Computed values

compound & system & functional & remark & result \\
\hline
wurtzite AlN & $\mathrm{C_{N}}$-$\mathrm{Si_{Al}}$, charge +1, spin 1/2, about Cs symmetry, nucleus: Al with 4 N at 1.88 to 1.94 Å, 2.95 Å from the atom with the most spin & r2SCAN on HSE06 geometries & the sign means little, as η is near 1 & ²⁷Al quadrupolar coupling constant 3.40 MHz \\
aqueous cleavage of the Sn-O bond of Sn(CH3)(OH)2-OSn(OH)2CH3 (a cluster model of a tin-oxo resist) by water & 3 further explicit waters, in pure water, hydrolysis & ωB97M-V/SMD//B3LYP-D4 & this method missed its lab check; the change with temperature is unreliable; the metal has fewer neighbors than in many solids, so may react far more easily than its film; the metal may hold too few waters; ωB97M-V's barriers on metals are below measured ones; forms with a further bridge, which can be much lower, were left out & ΔG‡ at 80 °C (maximum rise in G from the reactants or any prior minimum) 20.3 kJ mol⁻¹; per-bond log10 TST rate (rate in s⁻¹) in water alone at T = 80 °C 9.9; ΔG‡ at 160 °C (maximum rise in G from the reactants or any prior minimum) 29.6 kJ mol⁻¹; per-bond log10 TST rate (rate in s⁻¹) in water alone at T = 160 °C 9.4 \\
amorphous Ga-Zn oxide (Ga:Zn = 1:1) & O atom (bonded to 2 Ga and 1 Zn; 3.98 Å from the defect) at interstitial H (charge +1; as a hydroxyl; nearest metals Ga at 2.4 Å, Ga at 2.5 Å, Zn at 2.8 Å, Zn at 2.8 Å and Ga at 3.0 Å) & r²SCAN & not checked against measurements; a learned potential made the glass; without the cell's charged background, about 0.2 eV higher per unit of positive charge; with the core hole its sign may differ & O 1s BE shift (initial state only) vs. mean O BE of the defect-free film 0.08 eV; initial-state O 1s core-level shift (CLS) from the same atom's binding energy in the pristine structure 0.05 eV \\
the fifth transition state in the aqueous cleavage of the Si-N bond of Si(NH2)2F-NHSiH3 (a cluster model of silicon nitride) by HF2⁻ & 6 further explicit waters, etchant at 1 mol/L, associative path; at this point: Si-N breaks & B3LYP-D4/C-PCM & - & d(Si–N) for the bond to the leaving group 2.691 angstrom; absolute value of the imaginary frequency 114 cm⁻¹ \\